Simulation summary

Calculations on Sr3Bi2O8 [R-3m] with PBEsol yield a formation energy of -1.77 eV/atom. With LDA, we obtain for MnGa2Al6 intermetallic [P-62m, No. 189] (remark: doubtful: it includes the strain energy of another functional's geometry) a formation energy of -0.09 eV/atom. With rev-vdW-DF2, we obtain for Sr2ZnPbS4 [P2/m] (remark: doubtful: it includes the strain energy of another functional's geometry) a formation energy of -1.37 eV/atom. Calculations on BiAuTe2 (bismuth gold telluride) [R-3m, No. 166] with PET-OMat-S (machine-learned potential) yield a formation energy of -0.09 eV/atom. Calculations on NbPtIn [F-43m] with SCAN yield a formation energy of -0.75 eV/atom. With LDA, we obtain for Mg2ZrO4 (magnesium zirconium oxide) [C2/m, No. 12] a formation energy of -3.29 eV/atom. With revTPSS, we obtain for Ta2VC3 (tantalum vanadium carbide) [P-3m1, No. 164] a formation energy of -0.65 eV/atom. Calculations on Hf2ZrTiN4 (hafnium zirconium titanium nitride) [Pmm2, No. 25] with r2SCAN yield a formation energy of -1.89 eV/atom. With PBEsol, we obtain for CaLaAl2Si2 (calcium lanthanum aluminum silicide) [P-3m1, No. 164] a formation energy of -0.52 eV/atom. With r2SCAN, we obtain for Mg4RhAu intermetallic [P4/mmm, No. 123] a formation energy of -0.44 eV/atom. With r2SCAN, we obtain for BeAg2SiS4 [I-42m, No. 121] a formation energy of -0.62 eV/atom. Calculations on Hf4IrAu intermetallic [P4/mmm, No. 123] with PET-OMat-S (machine-learned potential) yield a formation energy of -0.57 eV/atom.